Computed values

Formula  Space group  System  Functional  Remark  Result
A15 trimolybdenum silicide  Pm-3n, cubic  -  rev-vdW-DF2  -  harmonic formation enthalpy at 298 K -0.301 eV/atom
bare (110) face of tungsten  -  reaction Mo(cht)(CO)3 → C10H7MoO3* + H* (by C-H scission; Mo(cht)(CO)3 = tricarbonyl(cycloheptatriene)molybdenum), 1.13 nm² cell  r2SCAN+rVV10  this method missed its lab check on barriers  ΔETS (vs. separated reactants) -6.11 eV
O atom occupying a grain-boundary interstice in hcp Ru, asymmetric 64° boundary, (8 -9 1 12)/(3 2 -5 -18)  -  site ranked 2 of 159 from the most stable by a learned potential, 0.8 solute atoms per nm²  r2SCAN meta-GGA  not checked against measurements  segregation energy E_seg, referenced to the lowest-energy site in bulk Ru (negative means segregation is favorable) -2.47 eV
gas-phase reaction BaCp2 + H2O → BaCp(OH) + CpH  -  -  transition-state theory on ωB97M-V//PBE0-D3(BJ)  not checked against measurements; the saddle lies below the separated products; the barrier from the reactants' complex may be much higher  base-10 logarithm of the per-molecule reaction rate in s⁻¹ at 200 °C and p(co-reactant) = 100 Pa -0.5; base-10 logarithm of the per-molecule reaction rate in s⁻¹ at 300 °C and p(co-reactant) = 100 Pa 0.0; base-10 logarithm of the per-molecule reaction rate in s⁻¹ at 400 °C and p(co-reactant) = 100 Pa 0.4
β-Si3N4(0001) substrate with 6.0 OH sites/nm² and 6.0 NH sites/nm²  -  ordered monolayer of the silanetriol C11H26O4Si (O-H* + R-Si(OH)3 → O-Si(OH)2R* + H2O, R = 11-hydroxyundecyl)  r2SCAN+rVV10 on rev-vdW-DF2 geometries  not checked against measurements; the silanes aren't cross-linked; a small difference, which magnifies errors  incremental reaction energy per added molecule (2.00 → 4.00 nm⁻², negative if exothermic) -1.0 eV
conversion of Ta(NH3)F4* to Ta(NH2)(HF)F3* on N-terminated ε-TaN(10-11)  -  -  r2SCAN+rVV10//rev-vdW-DF2  the same calculation in rev-vdW-DF2 missed its lab check; only an estimate, as no saddle converged  forward barrier Ea,fwd, referenced to the adsorbed reactant 2.40 eV
splitting of surface-bound NH2 into surface-bound NH and one hydrogen adatom on the silicon/titanium-terminated (131) face of C54 TiSi2 (a-axis shortest, c-axis longest)  -  -  harmonic transition-state theory on r2SCAN+rVV10//rev-vdW-DF2  the same calculation in rev-vdW-DF2 missed its lab check on barriers  log10 of the forward rate constant in s⁻¹ at 200 °C 2.4; log10 of the forward rate constant in s⁻¹ at 300 °C 4.3; log10 of the forward rate constant in s⁻¹ at 400 °C 5.6; log10 of the backward rate constant in site⁻¹ s⁻¹ at 300 °C and unit coverages -0.5
gaseous ReO(OMe)  -  name: methoxooxorhenium  binary-encounter-Bethe (BEB) theory on Hartree-Fock orbitals with an ωB97M-V threshold  not checked against measurements; Hartree-Fock's electronic state may differ from DFT's  total cross section for ionization by electron impact at 70 eV 10.2 Å²; total cross section for ionization by electron impact at 100 eV 10.2 Å²; total cross section for ionization by electron impact at 200 eV 8.50 Å²; total cross section for ionization by electron impact at 500 eV 5.19 Å²; total cross section for ionization by electron impact at 1000 eV 3.20 Å²